a-InGaZnO4 obtained at a quenching rate of 270 K ps⁻¹, O atom (bonded to 2 In and 2 Ga; 3.33 Å from the defect) at an O vacancy holding one H (charge +1; as H on metal; the missing O was bonded to 2 In and 1 Zn; nearest metals Zn at 1.9 Å, In at 2.1 Å, In at 2.3 Å, Ga at 3.2 Å and Ga at 3.3 Å) by r2SCAN meta-GGA (remark: not checked against measurements; a learned potential made the glass; without the cell's charged background, about 0.2 eV higher per unit of positive charge; with the core hole its sign may differ) -> initial-state O 1s binding-energy shift (relative to its element's mean in the defect-free film) 0.53 eV, initial-state O 1s binding-energy shift (relative to the same atom without the defect) 0.08 eV
amorphous In-Ga-Zn-O (In:Ga:Zn = 4:1:1), O atom (bonded to 2 In, 1 Ga and 1 Zn; 3.91 Å from the defect) at an O vacancy holding two H (charge +2; as one H on metal and a hydroxyl; the missing O was bonded to 3 In and 1 Zn; nearest metals Zn at 1.9 Å, In at 2.1 Å, In at 2.2 Å, In at 2.4 Å and In at 3.6 Å) by r2SCAN meta-GGA (remark: not checked against measurements; a learned potential made the glass; without the cell's charged background, about 0.2 eV higher per unit of positive charge; with the core hole its sign may differ) -> initial-state O 1s binding-energy shift (relative to its element's mean in the defect-free film) 0.75 eV, initial-state O 1s binding-energy shift (relative to the same atom without the defect) 0.48 eV